{"compound": "Si dangling bond with mixed back-bonding (two O, one Si) near SiO₂-covered Si(001), model 2", "system": "0.9 Å into the amorphous SiO2 from interface 1, total charge 0, reaction: Si-H + NH3 → Si-NH2 + H2", "method": "RPBE", "remark": "one path at one site in one model; not checked against measurements", "forward activation energy [eV]": 1.29, "reverse activation energy [eV]": 0.62, "reaction energy ΔE_r (E_FS − E_IS) [eV]": 0.67}
{"compound": "V_O near the GeO₂/Ge(001) interface", "system": "2.1 Å into the amorphous GeO2 from interface 1, total charge 0, reaction: Ge-Ge + H2O → Ge-OH + H-Ge", "method": "HISS", "remark": "one path at one site in one model; not checked against measurements", "forward activation energy [eV]": 1.89, "reverse activation energy [eV]": 1.03, "reaction energy ΔE_r (E_FS − E_IS) [eV]": 0.86}
{"compound": "As DB with one Al, one Ga and one In back bond near the Al₂O₃/As-terminated In₀.₅Ga₀.₅As(001) interface", "system": "1.0 Å into the In0.5Ga0.5As from interface 2, the lower As-terminated (001) face of In0.5Ga0.5As against Al2O3, total charge -1, reaction: As-H + H in a bond of the channel → bare As + H2", "method": "r²SCAN", "remark": "one path at one site in one model; the bonds that change differ from those named; an end point may not be fully relaxed; not checked against measurements", "forward activation energy [eV]": 0.90}
{"compound": "non-defective O atom near the HfO₂/Si(001) interface", "system": "1.2 Å into the amorphous HfO2 from interface 2, the lower (001) face of Si against HfO2, total charge +1, reaction: H in a bond of the channel → H on the interface's O", "method": "HISS", "remark": "one path at one site in one model; the reactants have a lower arrangement; not checked against measurements", "forward activation energy [eV]": 1.35, "reaction energy ΔE_r (E_FS − E_IS) [eV]": -0.73}
{"compound": "a regular Ga-O bond near the interface of SiO2 on the polar faces of GaN", "system": "0.0 Å into the GaN from interface 1, the Ga face, (0001), of GaN against SiO2, total charge 0, reaction: Ga-O + H2O → Ga-OH + H-O", "method": "HISS", "remark": "one path at one site in one model; not checked against measurements", "forward activation energy [eV]": 0.17}
{"compound": "N DB with two Si back bonds near the Si₃N₄/Al₀.₂₅Ga₀.₇₅N interfaces on the polar faces", "system": "4.8 Å into the amorphous Si3N4 from interface 2, the N face, (000-1), of Al0.25Ga0.75N against Si3N4, total charge 0, reaction: N-H + H′2 → N-H′ + HH′", "method": "r²SCAN", "remark": "one path at one site in one model; more than one step, with one saddle converged; HSE06 and r2SCAN have different tops; not checked against measurements", "forward activation energy [eV]": 1.67, "reverse activation energy [eV]": 1.67}
{"compound": "vacant oxygen site near the boundary between (112̄0)-oriented ZnO and its amorphous Al₂O₃ overlayer", "system": "0.5 Å into the ZnO from interface 1, total charge +2, reaction: H in the O vacancy + H on a nearby anion → the vacancy + H2", "method": "r²SCAN", "remark": "one path at one site in one model; the reactants have a lower arrangement; not checked against measurements", "forward activation energy [eV]": 0.89, "reaction energy ΔE_r (E_FS − E_IS) [eV]": 0.78}
{"compound": "Si dangling bond with three Si back-bonds near the SiO₂/Si₀.₇₅Ge₀.₂₅(001) interface, the Si₀.₇₅Ge₀.₂₅ strained to Si", "system": "0.8 Å into the Si0.75Ge0.25 from interface 2, total charge 0, reaction: Si-H + NH3 → Si-NH2 + H2", "method": "r2SCAN+rVV10", "remark": "one path at one site in one model; not checked against measurements", "forward activation energy [eV]": 1.03, "reverse activation energy [eV]": 0.96, "reaction energy ΔE_r (E_FS − E_IS) [eV]": 0.07}
{"compound": "twofold-coordinated N with a dangling bond (bonded to two Si) near the Si₃N₄/Si(001) interface", "system": "3.0 Å into the amorphous Si3N4 from interface 1, total charge 0, reaction: N-H + H′2 → N-H′ + HH′", "method": "HSE06", "remark": "one path at one site in one model; not checked against measurements", "forward activation energy [eV]": 2.05}
{"compound": "a C dangling bond (backed by three C) near the interface of SiO2 on diamond(111)", "system": "0.7 Å into the diamond from interface 1, total charge 0, reaction: C• + H2 → C-H + H", "method": "LC-ωPBE", "remark": "one path at one site in one model; not checked against measurements", "forward activation energy [eV]": 0.62, "reverse activation energy [eV]": 0.72, "reaction energy ΔE_r (E_FS − E_IS) [eV]": -0.10}
{"compound": "an O dangling bond (backed by one Hf) near the interface of amorphous HfO2 on monolayer WS2", "system": "1.4 Å into the amorphous HfO2 from interface 1, total charge 0, reaction: O-H → bare O + H on a nearby anion", "method": "RPBE", "remark": "one path at one site in one model; not checked against measurements", "forward activation energy [eV]": 0.73}
{"compound": "V_O near the interface of SiO₂ on Si₀.₅Ge₀.₅(001), Si₀.₅Ge₀.₅ lattice-matched in plane to Si", "system": "5.7 Å into the amorphous SiO2 from interface 1, total charge +1, reaction: Si-H-Si → Si-Si + H on a nearby anion", "method": "r²SCAN", "remark": "one path at one site in one model; not checked against measurements", "forward activation energy [eV]": 2.47}
{"compound": "an O vacancy near the interface of amorphous Al2O3 on β-Ga2O3(-201)", "system": "1.4 Å into the amorphous Al2O3 from interface 1, total charge +2, reaction: H in the O vacancy + H on a nearby anion → the vacancy + H2", "method": "HISS", "remark": "one path at one site in one model; not checked against measurements", "forward activation energy [eV]": 1.28, "reverse activation energy [eV]": 0.47, "reaction energy ΔE_r (E_FS − E_IS) [eV]": 0.81}
{"compound": "V_O near the interfaces of SiO₂ on the two polar faces of 4H-SiC", "system": "1.2 Å into the amorphous SiO2 from interface 2, the C face, (000-1), of 4H-SiC against SiO2, total charge 0, reaction: among the atoms of Si-Si + H2, a step that breaks H-H and forms Si-H and Si-H", "method": "RPBE", "remark": "one path at one site in one model; a more direct path may be much lower; not checked against measurements", "forward activation energy [eV]": 1.10, "reverse activation energy [eV]": 2.53}
{"compound": "an O vacancy near the interface of orthorhombic HfO2(100) on amorphous SiO2", "system": "0.3 Å into the orthorhombic HfO2 from interface 1, total charge +2, reaction: H in the O vacancy + H on a nearby anion → the vacancy + H2", "method": "HSE06", "remark": "one path at one site in one model; an end point may not be fully relaxed; the climb out of an intermediate well exceeds this barrier; more than one step, with one saddle converged; not checked against measurements", "forward activation energy [eV]": 0.21}
{"compound": "pristine Si-O bond near the interface of non-crystalline SiO₂ on β-Ga₂O₃(2̄01)", "system": "1.7 Å into the amorphous SiO2 from interface 1, total charge 0, reaction: Si-O + H2O → Si-OH + H-O", "method": "HISS", "remark": "one path at one site in one model; the bonds that change differ from those named; not checked against measurements", "forward activation energy [eV]": 0.02, "reverse activation energy [eV]": 1.13, "reaction energy ΔE_r (E_FS − E_IS) [eV]": -1.11}